Q: What does r2SCAN+rVV10 with HSE06 band edges give for Ir(111)/GaS(0001) (remark: this method failed a lab check: a barrier's change between two metals on one substrate)?
A: The electron barrier is 0.69 eV and the hole barrier is 1.59 eV.

Task: estimate the r2SCAN+rVV10 result for LaOBr(001) on top of Au(100) (remark: this method missed its lab check).
Answer: static permittivity of the film's bulk crystal along the normal 11.1 and electronic permittivity of the film's bulk crystal along the normal 4.27

Task: estimate the r2SCAN+rVV10 result for Ti5Te4(100) on top of ScAl3N4(010) [wurtzite (11-20)].
Answer: shortest distance across 2.01 Å and interface dipole 0.65 eV

Task: estimate the r2SCAN+rVV10 result for LaSb(100) on top of SnS2(0001).
Answer: shortest distance across 2.96 Å and interface dipole -1.39 eV